DFT results

## orthorhombic YPdGa3 (Pnma)
r²SCAN results
unscreened plasma energy of free electrons: 3.87 eV
least unscreened plasma energy over polarisations: 2.68 eV
lowest plasmon: 14.32 eV
sunlight absorbed by an opaque piece: 41 %
daylight through a 10 nm film: 22 %
width of hyperbolic range: 0.00 eV

## tetragonal La2Rh4ZnSi3 (P-4m2)
r²SCAN results
unscreened plasma energy of free electrons: 3.71 eV
least unscreened plasma energy over polarisations: 2.42 eV
lowest plasmon: 15.14 eV
plasmonic quality −ε1/ε2 at 633 nm: 0.08
sunlight absorbed by an opaque piece: 43 %
daylight through a 10 nm film: 29 %

## tetragonal Nb2RuB2 (P4/mnc)
r²SCAN results
unscreened plasma energy of free electrons: 3.10 eV
sunlight absorbed by an opaque piece: 42 %
daylight through a 10 nm film: 19 %
mean interband ε2 from 800 to 2500 nm: 44

## Sc5Ru4Al (P4/mmm)
r²SCAN results
unscreened plasma energy of free electrons: 5.71 eV
least unscreened plasma energy over polarisations: 4.62 eV
lowest plasmon: 11.97 eV
sunlight absorbed by an opaque piece: 43 %
daylight through a 10 nm film: 29 %
width of hyperbolic range: 0.00 eV

## tetragonal La2Pd9Bi (P4/mmm)
r²SCAN results
unscreened plasma energy of free electrons: 3.02 eV
least unscreened plasma energy over polarisations: 2.19 eV
lowest plasmon: 9.83 eV
sunlight absorbed by an opaque piece: 48 %
daylight through a 10 nm film: 21 %
width of hyperbolic range: 0.00 eV

## hexagonal Ba2PdAuSb2 (P-6m2)
r2SCAN+rVV10 results
unscreened plasma energy of free electrons: 3.21 eV
least unscreened plasma energy over polarisations: 0.21 eV
lowest plasmon: 11.13 eV
interband onset: 0.40 eV
sunlight absorbed by an opaque piece: 58 %
daylight through a 10 nm film: 43 %

## trigonal Hf2Rh3Al (P-3m1)
r²SCAN results
unscreened plasma energy of free electrons: 2.69 eV
least unscreened plasma energy over polarisations: 2.51 eV
lowest plasmon: 15.82 eV
sunlight absorbed by an opaque piece: 47 %
daylight through a 10 nm film: 36 %
width of hyperbolic range: 0.00 eV

## Y4AuS2 (Cmcm)
r²SCAN results
unscreened plasma energy of free electrons: 2.35 eV
least unscreened plasma energy over polarisations: 1.70 eV
lowest plasmon: 12.90 eV
plasmonic quality −ε1/ε2 at 633 nm: 0.15
sunlight absorbed by an opaque piece: 51 %
daylight through a 10 nm film: 47 %

## cubic PdSbAs (P213)
r²SCAN results
unscreened plasma energy of free electrons: 2.55 eV
lowest plasmon: 17.64 eV
sunlight absorbed by an opaque piece: 41 %
daylight through a 10 nm film: 13 %
mean interband ε2 from 800 to 2500 nm: 32

## Sc2Rh3Zn2 (C2/m)
r²SCAN results
unscreened plasma energy of free electrons: 4.08 eV
least unscreened plasma energy over polarisations: 3.58 eV
lowest plasmon: 12.29 eV
plasmonic quality −ε1/ε2 at 633 nm: 0.17
sunlight absorbed by an opaque piece: 42 %
daylight through a 10 nm film: 30 %

## rhombohedral YPd4GaAl2 (R-3m)
r²SCAN results
unscreened plasma energy of free electrons: 5.40 eV
least unscreened plasma energy over polarisations: 4.54 eV
lowest plasmon: 13.30 eV
plasmonic quality −ε1/ε2 at 633 nm: 1.2
sunlight absorbed by an opaque piece: 30 %
daylight through a 10 nm film: 43 %

## tetragonal La2Cu4AgGe3 (P-4m2)
r²SCAN results
unscreened plasma energy of free electrons: 4.11 eV
least unscreened plasma energy over polarisations: 3.20 eV
lowest plasmon: 13.87 eV
plasmonic quality −ε1/ε2 at 633 nm: 0.07
sunlight absorbed by an opaque piece: 44 %
daylight through a 10 nm film: 30 %

## tetragonal BaSr2CaCu (P4/mmm)
r²SCAN results
unscreened plasma energy of free electrons: 2.59 eV
least unscreened plasma energy over polarisations: 2.49 eV
lowest plasmon: 4.26 eV
width of clear window above plasmon: 0.00 eV
plasmonic quality −ε1/ε2 at 633 nm: 0.71
sunlight absorbed by an opaque piece: 38 %

## orthorhombic Ca6Pd5Cu (Immm)
r²SCAN results
unscreened plasma energy of free electrons: 4.49 eV
least unscreened plasma energy over polarisations: 4.37 eV
lowest plasmon: 9.67 eV
plasmonic quality −ε1/ε2 at 633 nm: 1.6
sunlight absorbed by an opaque piece: 31 %
daylight through a 10 nm film: 48 %

## orthorhombic TiNb3Ga4 (Pmn21)
r²SCAN results
unscreened plasma energy of free electrons: 2.82 eV
least unscreened plasma energy over polarisations: 2.77 eV
lowest plasmon: 18.02 eV
sunlight absorbed by an opaque piece: 42 %
daylight through a 10 nm film: 20 %
width of hyperbolic range: 0.00 eV

## monoclinic La3Al2Sn4 (C2/m)
r²SCAN results
unscreened plasma energy of free electrons: 3.54 eV
least unscreened plasma energy over polarisations: 2.95 eV
lowest plasmon: 12.81 eV
sunlight absorbed by an opaque piece: 45 %
daylight through a 10 nm film: 30 %
width of hyperbolic range: 0.00 eV

## orthorhombic Mg8InAl2 (Imm2)
r²SCAN results
unscreened plasma energy of free electrons: 5.79 eV
least unscreened plasma energy over polarisations: 5.62 eV
lowest plasmon: 11.81 eV
plasmonic quality −ε1/ε2 at 633 nm: 1.0
sunlight absorbed by an opaque piece: 21 %
daylight through a 10 nm film: 13 %

## monoclinic TaPd2Se3 (P21/m)
r2SCAN+rVV10 results
unscreened plasma energy of free electrons: 1.88 eV
least unscreened plasma energy over polarisations: 0.98 eV
lowest plasmon: 18.88 eV
sunlight absorbed by an opaque piece: 61 %
daylight through a 10 nm film: 37 %
width of hyperbolic range: 0.07 eV

## tetragonal La3Co2Si2N3 (I4/mmm)
r²SCAN results
unscreened plasma energy of free electrons: 2.71 eV
least unscreened plasma energy over polarisations: 1.81 eV
lowest plasmon: 12.59 eV
sunlight absorbed by an opaque piece: 65 %
daylight through a 10 nm film: 43 %
width of hyperbolic range: 0.00 eV

## tetragonal HfZrRhZn (P4mm)
r²SCAN results
unscreened plasma energy of free electrons: 4.10 eV
least unscreened plasma energy over polarisations: 3.62 eV
lowest plasmon: 15.67 eV
plasmonic quality −ε1/ε2 at 633 nm: 0.03
sunlight absorbed by an opaque piece: 42 %
daylight through a 10 nm film: 24 %

## rhombohedral Y2Ni2Ir5 (R-3m)
r²SCAN results
unscreened plasma energy of free electrons: 3.01 eV
least unscreened plasma energy over polarisations: 2.35 eV
lowest plasmon: 14.75 eV
plasmonic quality −ε1/ε2 at 633 nm: 0.29
sunlight absorbed by an opaque piece: 33 %
daylight through a 10 nm film: 16 %

## tetragonal Ti2Ni2Sb (P4/mbm)
r²SCAN results
unscreened plasma energy of free electrons: 2.95 eV
least unscreened plasma energy over polarisations: 2.13 eV
lowest plasmon: 16.49 eV
sunlight absorbed by an opaque piece: 39 %
daylight through a 10 nm film: 16 %
width of hyperbolic range: 0.00 eV

## hexagonal SrCu2Ga (P63/mmc)
r²SCAN results
unscreened plasma energy of free electrons: 5.74 eV
least unscreened plasma energy over polarisations: 2.52 eV
lowest plasmon: 3.25 eV
width of clear window above plasmon: 0.00 eV
plasmonic quality −ε1/ε2 at 633 nm: 0.82
sunlight absorbed by an opaque piece: 34 %

## orthorhombic Sr2NiIr2 (Immm)
r²SCAN results
unscreened plasma energy of free electrons: 5.21 eV
least unscreened plasma energy over polarisations: 1.22 eV
lowest plasmon: 9.20 eV
plasmonic quality −ε1/ε2 at 633 nm: 0.06
sunlight absorbed by an opaque piece: 47 %
daylight through a 10 nm film: 34 %